Computed values

Task: estimate the PBE0-D3(BJ)//ωB97X-D3(BJ) result for Si(CH3)4 + SiH2Cl2 → SiCl(CH3)3 + SiH2ClCH3 (gas-phase ligand exchange) (remark: not checked against measurements).
Answer: enthalpy change from reactants to products at 298 K -27.2 kJ mol⁻¹

Q: What does rev-vdW-DF2 give for tBuNH2 adsorbed on bare cubic TaN(100), distorted (molecular adsorption, coverage 0.65 nm⁻²) (remark: the same calculation in r2SCAN+rVV10 missed its lab check; the thin slab distorts; the surface is metastable, as it has a lower form)?
A: The adsorption energy E_ads (negative = exothermic) is -1.48 eV.

Task: estimate the DFT-PBEsol result for Ga0.75Sc0.25N, layered hexagonal, buckling suppressed by constraint, Al dopant on 25% of cation sites (fully relaxed, single Ga24Sc12Al12N48 SQS).
Answer: lattice constant a 3.414 Å and c lattice parameter 4.449 Å

Q: What does rev-vdW-DF2 give for the dissociation of adsorbed MoO2F into adsorbed MoOF and O on Mo(110) (remark: this method puts whole depositions too far uphill)?
A: The ΔE_rxn (species adsorbed separately) is -0.43 eV.

Task: estimate the DFT-HSE06 result for the nitrogen interstitial in GaAs (charge 0, spin 1/2, about C2v symmetry, nucleus: Ga with 4 As at 2.46 to 2.49 Å, 6.28 Å from the atom with the most spin, mean of 2 alike) (remark: the isotropic part lacks core polarization).
Answer: principal value of A(⁶⁹Ga) closest to zero 24.6 MHz, middle principal value of A(⁶⁹Ga) by magnitude 24.6 MHz and ⁶⁹Ga principal hyperfine coupling constant (largest in magnitude) 31.0 MHz

Task: estimate the r2SCAN+rVV10 result for antipolar orthorhombic Pbca ZrO2 with a germanium cation fraction of 6.25% (in-plane lattice fixed to the polar phase's (001) plane at -3% biaxial strain, most stable orientation of this phase, one Zr30Ge2O64 special quasirandom structure).
Answer: average Bader charge of Ge 2.50 e, average Bader charge of Zr 2.69 e and average Bader charge of O -1.34 e

Task: estimate the RPBE//rev-vdW-DF2 result for H2 adsorbed on Rh(111) precovered with 9.9 O per nm² (1.01 nm² cell) (remark: the same calculation in rev-vdW-DF2 missed its lab check on clean surfaces; the search may have missed a lower arrangement of the layer).
Answer: E_ads (negative if bound) 0.02 eV

Task: estimate the HSE06 + Boltzmann transport with a constant mean free path result for ZrCu in P21/m, No. 11 (r²SCAN geometry, a < b < c setting) (remark: not checked against measurements; the lattice has imaginary phonons at 295 K in one or more functionals).
Answer: orbital contribution to the transverse MR ratio (3-axis avg., B·λ = 100 T·nm) 1.3 %, orbital contribution to the transverse MR ratio (3-axis avg., B·λ = 1000 T·nm) 34 %, longitudinal orbital magnetoresistance Δρ/ρ at Bℓ = 100 T nm, averaged over three axes 0.49 % and longitudinal orbital magnetoresistance Δρ/ρ at Bℓ = 1000 T nm, averaged over three axes 11 %